DFT results

We ran r2SCAN on Ru3OsTe4Se4 (C2/m) and found that its theoretical density is 8.683 g/cm^3, its average nearest-neighbour interatomic distance is 2.540 Å, its unit-cell parameter a is 10.32 Å, its lattice constant b is 7.861 Å, its unit-cell parameter c is 7.876 Å and its lattice angle β of the conventional cell is 127.8 °.